tetragonal Ni3PtSi2 (P4mm), point defect V_{Ni}^× (13-fold site), 24 atoms/cell / DFT (PBEsol) / density of states within about 0.4 eV of the Fermi energy 0.272 states/eV per atom
TaMnIr2 (P4/mmm) / r2SCAN meta-GGA (remark: doubtful: it relaxed to a cell whose proportions differ from the given one's by over 8%) / density of states within about 0.4 eV of the Fermi energy 0.577 states/eV per atom / spin polarization near the Fermi level -19.80 % / largest local spin magnetic moment μ_spin 3.687 μB
trigonal CuIn2NiPd (P3m1) / r²SCAN+rVV10 / density of states within about 0.4 eV of the Fermi energy 0.458 states/eV per atom
NbMo7 (R-3m), neutral B interstitial, 32-atom cell / vdW-DF-C09 / density of states within about 0.4 eV of the Fermi energy 0.609 states/eV per atom
monoclinic CaHfP4Y2 (P2/m), point defect Sc_{Hf}, 1 out of 4 / HSE06 hybrid DFT / density of states within about 0.4 eV of the Fermi energy 0.145 states/eV per atom
tetragonal Ga4Ir2Rh (I4/mmm), point defect H_{i}^×, 28 atoms/cell / vdW-DF2 / density of states within about 0.4 eV of the Fermi energy 0.426 states/eV per atom
trigonal Hf2Se3TaTe3 (P3m1), point defect Ta_{Hf}^× (next to 6 Te), 36 atoms/cell / DFT-LDA / density of states within about 0.4 eV of the Fermi energy 0.400 states/eV per atom
cubic SbSr4Te3 (Pm-3m), point defect Sn_{Sb}, 1 out of 4 / r²SCAN+rVV10 / density of states within about 0.4 eV of the Fermi energy 0.485 states/eV per atom
CsCl-type CoTi, point defect In_{Ti}, 1 out of 16 / r²SCAN+rVV10 / density of states within about 0.4 eV of the Fermi energy 0.556 states/eV per atom / spin polarization near the Fermi level 68.29 % / net μ_spin per cell 14.11 μB / largest local spin magnetic moment μ_spin 1.414 μB
cubic Ca3PtSr (Pm-3m), point defect Ag_{Pt}, 12.5% Ag doping / v2-sregTM / density of states within about 0.4 eV of the Fermi energy 0.719 states/eV per atom
tetragonal Mn3Ta2Ti (P4/mmm) / GAM / density of states within about 0.4 eV of the Fermi energy 0.662 states/eV per atom / spin polarization near the Fermi level -36.06 % / largest local spin magnetic moment μ_spin 0.620 μB
tetragonal GeTi2 (I4/mcm) / rMS-RPBEl / density of states within about 0.4 eV of the Fermi energy 0.634 states/eV per atom
Nb2Cr3Mo (R-3m) / optB88-vdW / density of states within about 0.4 eV of the Fermi energy 1.190 states/eV per atom
trigonal F6Rb2Tc (P-3m1), point defect F_{i}^×, 27 atoms/cell / r²SCAN+D3(BJ) (remark: doubtful: the average over energy may be far from the value at the Fermi level itself, and can even change the other way) / density of states within about 0.4 eV of the Fermi energy 0.792 states/eV per atom
tetragonal AgO2Sr (P4/mmm), point defect Cu_{Ag}, 1 out of 8 / r2SCAN meta-GGA / density of states within about 0.4 eV of the Fermi energy 0.142 states/eV per atom
cubic Cr2MnTi (F-43m) / DFT (PBEsol) / density of states within about 0.4 eV of the Fermi energy 0.718 states/eV per atom
monoclinic PdSi2Ti2 (C2/m), point defect Sn_{Si} (next to 3 Pd, 1 Si and 5 Ti), 1 out of 12 / r2SCAN meta-GGA / density of states within about 0.4 eV of the Fermi energy 0.589 states/eV per atom
hexagonal OZr3 (P6322), point defect Zn_{Zr}, 1 out of 18 / DFT-LDA / density of states within about 0.4 eV of the Fermi energy 0.721 states/eV per atom
tetragonal Ag4CeIn2Y (P4/mmm) / DFT (PBEsol) / density of states within about 0.4 eV of the Fermi energy 1.495 states/eV per atom / spin polarization near the Fermi level 45.29 % / largest local spin magnetic moment μ_spin 0.568 μB / enthalpy of mixing ΔH_mix from the Fm-3m end members CeAg2In and YAg2In 7.806 meV per atom
orthorhombic CoFeMn2 (Pmm2), point defect Cr_{Fe}, 1 out of 8 / DFT-LDA / density of states within about 0.4 eV of the Fermi energy 1.232 states/eV per atom
HfCoAs (Pnma) / DFT-LDA / density of states within about 0.4 eV of the Fermi energy 0.454 states/eV per atom
monoclinic Ag7Cu2 (C2/m), point defect V_{Ag}^× (site 2 of 4), 36 atoms/cell / HSE06 hybrid DFT / density of states within about 0.4 eV of the Fermi energy 0.240 states/eV per atom
tetragonal InY2Zn2 (P4/mbm), point defect In_{Y}^×, 30 atoms/cell / HSE06 hybrid DFT / density of states within about 0.4 eV of the Fermi energy 0.512 states/eV per atom
orthorhombic AgCu7 (Fmmm), point defect Zn_{Ag}, 1 out of 4 / r2SCAN meta-GGA / density of states within about 0.4 eV of the Fermi energy 0.285 states/eV per atom
orthorhombic BRh2 (Pnma) / SG4 / density of states within about 0.4 eV of the Fermi energy 0.759 states/eV per atom
orthorhombic InNi2Sn (Pmm2), point defect V_{Sn}^× (site 1 of 3), 24 atoms/cell / HSEsol / density of states within about 0.4 eV of the Fermi energy 0.390 states/eV per atom
A15 Cr3Ge, point defect Pd_{Ge}, 12.5% Pd doping / DFT (PBEsol) / density of states within about 0.4 eV of the Fermi energy 0.761 states/eV per atom
rhombohedral IrRh4 (R-3m) / HSEsol / density of states within about 0.4 eV of the Fermi energy 0.846 states/eV per atom
monoclinic IrRuY4 (C2/c), point defect V_{Ru}^×, 24 atoms/cell / DFT (PBEsol) / density of states within about 0.4 eV of the Fermi energy 0.928 states/eV per atom
tetragonal AlSiTa4 (P4/mcc), point defect B_{i}^×, 24 atoms/cell / r²SCAN-L / density of states within about 0.4 eV of the Fermi energy 0.548 states/eV per atom
VIn2AlO6 (R3), neutral O vacancy (site 2 of 2), 40-atom cell / DFT (PBEsol) / density of states within about 0.4 eV of the Fermi energy 0.340 states/eV per atom / spin polarization near the Fermi level 98.99 % / net μ_spin per cell 8 μB / largest local spin magnetic moment μ_spin 1.656 μB
Ba3FeNb2O9 (P-3m1), Hf substituting for Nb, 1 in 6 / DFT (PBEsol) / density of states within about 0.4 eV of the Fermi energy 0.163 states/eV per atom / spin polarization near the Fermi level -99.47 % / net μ_spin per cell 13 μB / largest local spin magnetic moment μ_spin 3.645 μB